{"formula": "Si4SeS3", "sg": "C2", "xc": "HISS", "calculated energy gap [eV]": 1.15}
{"formula": "triclinic Ag3SbF12", "sg": "No. 2", "case": "neutral F interstitial, 32-atom cell", "xc": "r2SCAN", "largest host-atom relaxation distance [angstrom]": 1.080}
{"formula": "orthorhombic MgHg2S3", "sg": "No. 36", "case": "(100) surface, 18.4 Å film", "xc": "rev-vdW-DF2", "E_vac − E_VBM [eV]": 6.08}
{"formula": "PtPdCu2", "case": "(110) film, about 8 Å thick, with Ag for the outermost Cu", "xc": "r2SCAN", "mean density of states in a window of roughly ±0.2 eV centred on E_F [states/eV per atom]": 0.963}
{"formula": "monoclinic K2Li2ThS4", "sg": "No. 12", "case": "(010) surface, 4.1 Å film", "xc": "HSE06", "E_vac − E_CBM [eV]": 1.71}
{"formula": "trigonal Ta2V2CN3", "sg": "No. 156", "xc": "PBEsol", "mean density of states in a window of roughly ±0.2 eV centred on E_F [states/eV per atom]": 0.718, "shear modulus (VRH average) [GPa]": 34.05, "Young's modulus (Voigt–Reuss–Hill average) [GPa]": 97.49, "second-order elastic constant C11 [GPa]": 264.6, "second-order elastic constant C12 [GPa]": 190.9, "second-order elastic constant C13 [GPa]": 223.0}
{"formula": "monoclinic BaAgI3", "sg": "No. 12", "case": "(001) surface, 10.2 Å film", "xc": "HSE06", "E_vac − E_VBM [eV]": 6.48}
{"formula": "SiSn", "sg": "I213", "case": "(001) surface, 3.6 Å film, hydrogen-capped", "xc": "r2SCAN", "E_vac − E_VBM [eV]": 4.90}
{"formula": "tetragonal ordered In0.75Ga0.25Sb", "sg": "No. 115", "case": "neutral In-site vacancy (site 1 of 2), 32-atom cell", "xc": "HSE06", "calculated gap between the highest occupied and lowest unoccupied levels [eV]": 0.000}
{"formula": "orthorhombic ordered Cd0.75Hg0.25S", "sg": "No. 38", "xc": "PBEsol", "bulk modulus [GPa]": 56}
{"formula": "Sc4N2Se3", "sg": "C2/m", "xc": "PBEsol", "ΔH_f [eV atom⁻¹]": -1.80}
{"formula": "monoclinic ordered Cd0.2Hg0.8S0.5Se0.5", "sg": "No. 8", "case": "Cu substitutional on Hg (site 8 of 8), 1 in 16", "xc": "r2SCAN", "cell parameter a [angstrom]": 30.53, "b-axis lattice constant [angstrom]": 4.226, "c lattice constant [angstrom]": 8.468, "mean dopant-site bond length (CN = 4) [angstrom]": 2.358, "per-atom volume change ΔV/V_0 [%]": -2.063}
{"formula": "orthorhombic Nb5Tl", "sg": "No. 65", "xc": "rSCAN", "mean density of states in a window of roughly ±0.4 eV centred on E_F [states/eV per atom]": 0.794}
{"formula": "monoclinic Ag2ZnIn2S5", "sg": "No. 8", "xc": "PET-OMAD-S (machine-learned potential)", "lowest optical phonon frequency at Γ (imaginary shown as negative) [1/cm]": 32.44}
{"formula": "orthorhombic PtAg", "sg": "No. 59", "xc": "PET-OMAD-S (machine-learned potential)", "ΔH_f [eV atom⁻¹]": 0.01}
{"formula": "monoclinic ordered Al0.625Ga0.375P0.5As0.5", "sg": "No. 8", "xc": "r2SCAN", "ΔH_f [eV atom⁻¹]": -0.36}
{"formula": "LaLuCr2CSi2", "sg": "Cmcm", "xc": "HSE06", "calculated energy gap [eV]": 0.00}
{"formula": "rhombohedral HfZr3NbN5", "sg": "No. 160", "case": "neutral Zr-site vacancy (site 3 of 3), 30-atom cell, from the pure elements", "xc": "r2SCAN", "defect formation enthalpy ΔH_f [eV]": 2.48}
{"formula": "tetragonal Np", "sg": "No. 129", "case": "(100) surface, 9.1 Å film", "xc": "HSE06", "calculated energy gap [eV]": 0.00, "observed": "bulk Np (β, P4/nmm): band gap = 0 eV (metallic, no gap)"}
{"formula": "rhombohedral LuBi3O6", "sg": "No. 148", "case": "Cd substitutional on Lu (site 1 of 2), 1 in 4", "xc": "PBEsol", "cell parameter a [angstrom]": 10.13, "c lattice constant [angstrom]": 11.13, "mean dopant-site bond length (CN = 6) [angstrom]": 2.310, "per-atom volume change ΔV/V_0 [%]": 0.712}
{"formula": "cubic Rb2SiF6", "sg": "No. 225", "xc": "CHGNet 0.3.0 (machine-learned potential)", "cell volume per atom [Å³/atom]": 17.6}
{"formula": "monoclinic Zr2NiS4", "sg": "No. 8", "case": "neutral Zr-site vacancy (7-fold site), 35-atom cell", "xc": "HSE06", "calculated max. energy gap near E_F [eV]": 0.428, "calculated gap between the highest occupied and lowest unoccupied levels [eV]": 0.000}
{"formula": "MgRh2Al", "sg": "P4/mmm", "case": "(110) surface, 8.5 Å film", "xc": "HSE06", "remark": "doubtful: it includes the strain energy of another functional's geometry", "surface energy per unit area [J/m2]": 2.04}
{"formula": "orthorhombic V5Ir", "sg": "No. 65", "case": "(100) surface, 8.5 Å film", "xc": "HSEsol", "remark": "doubtful: it includes the strain energy of another functional's geometry", "surface energy per unit area [J/m2]": 3.27}
{"formula": "orthorhombic TiAg4", "sg": "No. 71", "xc": "EAM (force field)", "bulk modulus [GPa]": 100}
{"formula": "K2LiAs", "sg": "Cmcm", "case": "neutral As vacancy, 32-atom cell", "xc": "r2SCAN", "avg. 1NN radial relaxation around the defect (+ outward, − inward) [angstrom]": 0.132, "largest host-atom relaxation distance [angstrom]": 0.162}
{"formula": "La3Pd6Zn2Al", "case": "slab cut parallel to the (10-10) plane, about 10 Å thick (on the ordered crystal's own axes), with Ce for the outermost La", "xc": "PBEsol", "degree of spin polarisation around E_F [%]": 52.49, "max. atomic spin moment m_s [μB]": 0.773}
{"formula": "PtPdTe2Se2", "sg": "P21/c", "case": "(010) surface, 16.3 Å film", "xc": "rVV10", "vacuum work function [eV]": 4.98}
{"formula": "α-cristobalite SiO2", "xc": "DD-PBE0", "calculated max. energy gap near E_F [eV]": 10.41, "calculated gap between the highest occupied and lowest unoccupied levels [eV]": 10.41, "observed": "SiO2 (quartz, P3121): band gap = 9.0 eV (approximate)"}
{"formula": "triclinic VTeSe4", "sg": "No. 2", "case": "2D sheet, 1 layer", "xc": "rVV10", "E_vac − E_VBM [eV]": 5.17}
{"formula": "triclinic In3Al4As4Sb3", "sg": "No. 1", "case": "neutral As-site vacancy (site 3 of 4), 42-atom cell, from the pure elements", "xc": "r2SCAN", "remark": "doubtful", "defect formation enthalpy ΔH_f [eV]": 3.00}
{"formula": "rhombohedral FrPtF6", "sg": "No. 166", "case": "Ag substitutional on Pt, 1 in 4", "xc": "r2SCAN", "mean density of states in a window of roughly ±0.4 eV centred on E_F [states/eV per atom]": 0.750}